{"formula": "SrCu2Bi2", "sg": "P21/m", "xc": "r2SCAN+rVV10", "mean atomic volume [Å³/atom]": 24.0}
{"formula": "Ag3Al2Ga3", "sg": "C2/m, No. 12", "xc": "r²SCAN", "mean atomic volume [Å³/atom]": 18.4}
{"formula": "CuPd6Y", "sg": "P4/mmm, No. 123", "xc": "r²SCAN", "unscreened Drude ħω_p [eV]": 4.13, "lowest principal unscreened plasma frequency [eV]": 3.82, "localized surface plasmon resonance quality factor −ε1/ε2 at 633 nm": 0.01, "total solar absorptance of an opaque surface [%]": 40, "fraction of daylight transmitted by a 10-nm-thick film [%]": 27, "hyperbolic spectral bandwidth Δ(ħω) [eV]": 0.00}
{"formula": "F6LiNpTl", "sg": "P-31c, No. 163", "xc": "r²SCAN", "absolute local spin moment on Np including SOC [μ_B]": 2.44}